DFT results

With WC, we obtain for BaSr3Ti4O12 (space group P4/mmm) (remark: doubtful: it includes the strain energy of another functional's geometry) an E_f of -3.23 eV per atom.